Calculated properties

Calculations on Li₂MnCl₄ (I4̄2m) (spins 120° spiral) with PBEsol+U yield a maximum atom-resolved spin moment of 4.266 μB and a relative total energy (ferromagnetic start = 0) of -0.465 meV per Mn atom.